[r2SCAN-D4/SMD//B3LYP-D4] the aqueous cleavage of the Si-O bond of Si(OH)2F-OSiH3 (a cluster model of SiO2) by OH⁻, 1 further explicit water, etchant at 1 mol/L, associative path (remark: this method missed its lab check; with so few waters the separated reactants lie too high, so the etchant seems too reactive): Gibbs energy of the reactant complex relative to the separated reactants (25 °C) = -48.1 kJ/mol, Gibbs energy of the first transition state relative to the separated reactants (Si-O forms and H transfer, 25 °C) = -0.4 kJ/mol, Gibbs energy of the intermediate relative to the separated reactants (adduct, 25 °C) = -54.4 kJ/mol, Gibbs energy of the second transition state relative to the separated reactants (Si-O breaks, 25 °C) = -24.7 kJ/mol, Gibbs energy of the product complex relative to the separated reactants (25 °C) = -52.0 kJ/mol
[r2SCAN-D4/SMD//B3LYP-D4] acetic acid-induced Si–O scission in Si(OH)2F-OSiH3 (a cluster mimicking SiO2) in aqueous medium, 3 further explicit waters, etchant at 1 mol/L, associative path (remark: this method missed its lab check): Gibbs energy of the reactant complex relative to the separated reactants (25 °C) = 8.8 kJ/mol, Gibbs energy of the first intermediate relative to the separated reactants (adduct, 25 °C) = 40.3 kJ/mol, Gibbs energy of the second intermediate relative to the separated reactants (adduct, 25 °C) = 62.4 kJ/mol, Gibbs energy of the third transition state relative to the separated reactants (Si-O breaks, 25 °C) = 73.3 kJ/mol, Gibbs energy of the product complex relative to the separated reactants (25 °C) = 39.4 kJ/mol
[ωB97M-V/SMD//B3LYP-D4] the aqueous cleavage of the Si-O bond of Si(CH3)2F-OSiH3 (a cluster model of a low-k organosilicate) by H3PO4, 3 further explicit waters, etchant at 1 mol/L, associative path (remark: this method missed its lab check): Gibbs energy of the reactant complex relative to the separated reactants (25 °C) = 29.8 kJ/mol, Gibbs energy of the intermediate relative to the separated reactants (adduct, 25 °C) = 77.8 kJ/mol, Gibbs energy of the second transition state relative to the separated reactants (Si-O breaks and 3 H transfers, 25 °C) = 89.8 kJ/mol, Gibbs energy of the product complex relative to the separated reactants (25 °C) = 25.6 kJ/mol
[PBE0-D3(BJ)/SMD//B3LYP-D4] Ge cluster model Ge(GeH3)2(OH)-GeH3 undergoing Ge-Ge oxidation by HO2⁻ in water, 3 further explicit waters, etchant at 1 mol/L, one-step oxidation (remark: this method missed its lab check): Gibbs energy of the reactant complex relative to the separated reactants (25 °C) = 0.2 kJ/mol, Gibbs energy of the transition state relative to the separated reactants (2 Ge-O bonds form, Ge-Ge breaks, O-O breaks and H transfer, 25 °C) = 69.4 kJ/mol, Gibbs energy of the product complex relative to the separated reactants (25 °C) = -336.1 kJ/mol
[PBE0-D3(BJ)/SMD//B3LYP-D4] aqueous cleavage of the Sb-O bond of Sb(OH)2-OSb(OH)2 (a cluster model of the native oxide of a III-V compound of Sb) by HF2⁻, 3 further explicit waters, etchant at 1 mol/L, associative path (remark: this method missed its lab check): Gibbs energy of the reactant complex relative to the separated reactants (25 °C) = 10.2 kJ/mol, Gibbs energy of the first transition state relative to the separated reactants (Sb-F forms and H transfer, 25 °C) = 28.8 kJ/mol, Gibbs energy of the first intermediate relative to the separated reactants (adduct, 25 °C) = 23.5 kJ/mol, Gibbs energy of the second transition state relative to the separated reactants (2 H transfers, 25 °C) = 26.9 kJ/mol, Gibbs energy of the second intermediate relative to the separated reactants (adduct, 25 °C) = 16.6 kJ/mol, Gibbs energy of the product complex relative to the separated reactants (25 °C) = -1.1 kJ/mol
[r2SCAN-D4/SMD//B3LYP-D4] aqueous cleavage of the Ga-O bond of Ga(OH)2(H2O)-OSn(OH)3 (a cluster model of an oxide of In, Ga, Zn or Sn, such as IGZO or ITO) by F⁻, 3 further explicit waters, etchant at 1 mol/L, a path on which the metal first binds the new group (remark: this method missed its lab check; includes the metal's uptake of water; the metal may hold too few waters; forms with a further bridge, which can be much lower, were left out): Gibbs energy of the reactant complex relative to the separated reactants (25 °C) = -77.8 kJ/mol, Gibbs energy of the first transition state relative to the separated reactants (Ga-F forms and H transfer, 25 °C) = -64.1 kJ/mol, Gibbs energy of the intermediate relative to the separated reactants (with the bond whole and a new group other than water on the metal, 25 °C) = -94.1 kJ/mol, Gibbs energy of the second transition state relative to the separated reactants (Ga-O breaks, 25 °C) = -70.3 kJ/mol, Gibbs energy of the product complex relative to the separated reactants (25 °C) = -72.6 kJ/mol
[PBE0-D3(BJ)/SMD//B3LYP-D4] aqueous cleavage of the Si-N bond of Si(SiH3)(NH2)2-NHSiH3 (a cluster model of silicon-rich nitride) by H3PO4, 3 further explicit waters, etchant at 1 mol/L, associative path (remark: this method missed its lab check): Gibbs energy of the reactant complex relative to the separated reactants (25 °C) = -11.9 kJ/mol, Gibbs energy of the first intermediate relative to the separated reactants (adduct, 25 °C) = -63.3 kJ/mol, Gibbs energy of the second transition state relative to the separated reactants (2 H transfers, 25 °C) = -31.1 kJ/mol, Gibbs energy of the second intermediate relative to the separated reactants (adduct, 25 °C) = -39.2 kJ/mol, Gibbs energy of the third transition state relative to the separated reactants (3 H transfers, 25 °C) = -4.9 kJ/mol, Gibbs energy of the third intermediate relative to the separated reactants (adduct, 25 °C) = -42.4 kJ/mol
[r2SCAN-D4/SMD//B3LYP-D4] attack of HF(aq) that breaks the Si–N bond of Si(NHSiH3)3-NH2 (a cluster representing silicon nitride), 3 further explicit waters, etchant at 1 mol/L, associative path (remark: this method missed its lab check): Gibbs energy of the reactant complex relative to the separated reactants (25 °C) = -3.2 kJ/mol, Gibbs energy of the first transition state relative to the separated reactants (Si-F forms, 25 °C) = 13.8 kJ/mol, Gibbs energy of the intermediate relative to the separated reactants (adduct, 25 °C) = -46.3 kJ/mol, Gibbs energy of the second transition state relative to the separated reactants (Si-N breaks, 25 °C) = -21.5 kJ/mol, Gibbs energy of the product complex relative to the separated reactants (25 °C) = -56.0 kJ/mol
[PBE0-D3(BJ)/SMD//B3LYP-D4] aqueous cleavage of the Si-H bond of SiH-H on an edge of a ten-atom cage cut from silicon and capped with H, as on a (100) face (a cluster model of silicon) by HF, 3 further explicit waters, etchant at 1 mol/L, associative path (remark: this method missed its lab check): Gibbs energy of the reactant complex relative to the separated reactants (25 °C) = 25.9 kJ/mol, Gibbs energy of the intermediate relative to the separated reactants (adduct, 25 °C) = 77.2 kJ/mol, Gibbs energy of the second transition state relative to the separated reactants (Si-H breaks and H transfer, 25 °C) = 75.9 kJ/mol, Gibbs energy of the product complex relative to the separated reactants (25 °C) = -14.5 kJ/mol
[ωB97M-V/C-PCM//B3LYP-D4] aqueous oxidation of the Si-Si bond of SiF-Si under the dimer of a nine-atom cage cut from Si(100) and capped with H (a cluster model of silicon) by H2O2, 3 further explicit waters, etchant at 1 mol/L, multistep oxidation (remark: this method missed its lab check): Gibbs energy of the reactant complex relative to the separated reactants (25 °C) = 27.7 kJ/mol, Gibbs energy of the first transition state relative to the separated reactants (Si-O forms and H transfer, 25 °C) = 79.1 kJ/mol, Gibbs energy of the intermediate relative to the separated reactants (adduct, 25 °C) = 82.2 kJ/mol, Gibbs energy of the second transition state relative to the separated reactants (Si-O forms, Si-Si breaks, O-O breaks and 2 H transfers, 25 °C) = 97.3 kJ/mol, Gibbs energy of the product complex relative to the separated reactants (25 °C) = -486.7 kJ/mol
[r2SCAN-D4/SMD//B3LYP-D4] the aqueous cleavage of the Si-O bond of Si(C3H7)(OH)2-OSiH3 (a cluster model of a low-k film or a silane's monolayer) by water, 3 further explicit waters, in pure water, associative path (remark: this method missed its lab check): Gibbs energy of the reactant complex relative to the separated reactants (25 °C) = 8.7 kJ/mol, Gibbs energy of the intermediate relative to the separated reactants (adduct, 25 °C) = 95.4 kJ/mol, Gibbs energy of the second transition state relative to the separated reactants (Si-O breaks and 2 H transfers, 25 °C) = 99.8 kJ/mol, Gibbs energy of the product complex relative to the separated reactants (25 °C) = 19.4 kJ/mol
[PBE0-D3(BJ)/SMD//B3LYP-D4] aqueous oxidation of the Si-Si bond of Si(OH)-Si across the dimer of a nine-atom cage cut from Si(100) and capped with H (a cluster model of silicon) by HO2⁻, 3 further explicit waters, etchant at 1 mol/L, multistep oxidation (remark: this method missed its lab check): Gibbs energy of the reactant complex relative to the separated reactants (25 °C) = -24.2 kJ/mol, Gibbs energy of the first transition state relative to the separated reactants (Si-O forms, 25 °C) = 20.5 kJ/mol, Gibbs energy of the intermediate relative to the separated reactants (adduct, 25 °C) = -4.2 kJ/mol, Gibbs energy of the second transition state relative to the separated reactants (Si-O forms, Si-Si breaks, O-O breaks and H transfer, 25 °C) = 8.3 kJ/mol, Gibbs energy of the product complex relative to the separated reactants (25 °C) = -492.1 kJ/mol
[LC-ωPBE-D3(BJ)/SMD//B3LYP-D4] aqueous cleavage of the Ge-N bond of Ge(OH)3-NHGeH3 (a cluster model of germanium oxynitride) by HCl, 3 further explicit waters, etchant at 1 mol/L, its parts already together, associative path (remark: this method missed its lab check): Gibbs energy of the reactant complex relative to the separated reactants (25 °C) = -28.0 kJ/mol, Gibbs energy of the first transition state relative to the separated reactants (Ge-Cl forms, 25 °C) = -16.7 kJ/mol, Gibbs energy of the intermediate relative to the separated reactants (adduct, 25 °C) = -28.1 kJ/mol, Gibbs energy of the second transition state relative to the separated reactants (Ge-N breaks, 25 °C) = 11.1 kJ/mol, Gibbs energy of the product complex relative to the separated reactants (25 °C) = -32.0 kJ/mol
[ωB97M-V/SMD//B3LYP-D4] the aqueous cleavage of the Ti-O bond of Ti(OH)2F-OTi(OH)3 (a cluster model of TiO2) by F⁻, 3 further explicit waters, etchant at 1 mol/L, a path on which the metal first binds the new group (remark: this method missed its lab check; includes the metal's uptake of water; the metal may hold too few waters; forms with a further bridge, which can be much lower, were left out): Gibbs energy of the reactant complex relative to the separated reactants (25 °C) = 1.1 kJ/mol, Gibbs energy of the first transition state relative to the separated reactants (Ti-F forms, 25 °C) = 18.1 kJ/mol, Gibbs energy of the first intermediate relative to the separated reactants (with the bond whole and a new group other than water on the metal, 25 °C) = -34.3 kJ/mol, Gibbs energy of the second transition state relative to the separated reactants (H transfer, 25 °C) = 7.2 kJ/mol, Gibbs energy of the second intermediate relative to the separated reactants (with the bond whole and a new group other than water on the metal, 25 °C) = -10.5 kJ/mol, Gibbs energy of the third transition state relative to the separated reactants (Ti-O breaks, 25 °C) = 11.9 kJ/mol
[LC-ωPBE-D3(BJ)/SMD//B3LYP-D4] hydrolytic cleavage of the silicon–carbon bond in Si(OH)3-CH2SiH3 (a molecular model for SiC or SiCO) by liquid water, 3 further explicit waters, in pure water, associative path (remark: this method missed its lab check): Gibbs energy of the reactant complex relative to the separated reactants (25 °C) = 14.8 kJ/mol, Gibbs energy of the intermediate relative to the separated reactants (adduct, 25 °C) = 110.8 kJ/mol, Gibbs energy of the second transition state relative to the separated reactants (Si-C breaks and 2 H transfers, 25 °C) = 193.3 kJ/mol, Gibbs energy of the product complex relative to the separated reactants (25 °C) = -62.7 kJ/mol
[r2SCAN-D4/SMD//B3LYP-D4] the aqueous cleavage of the Si-O bond of Si(CH3)2F-OSiH3 (a cluster model of a low-k organosilicate) by HF2⁻, 3 further explicit waters, etchant at 1 mol/L, associative path (remark: this method missed its lab check): Gibbs energy of the reactant complex relative to the separated reactants (25 °C) = 30.1 kJ/mol, Gibbs energy of the first transition state relative to the separated reactants (Si-F forms, 25 °C) = 49.2 kJ/mol, Gibbs energy of the intermediate relative to the separated reactants (adduct, 25 °C) = 42.9 kJ/mol, Gibbs energy of the second transition state relative to the separated reactants (Si-O breaks and H transfer, 25 °C) = 57.4 kJ/mol, Gibbs energy of the product complex relative to the separated reactants (25 °C) = 29.7 kJ/mol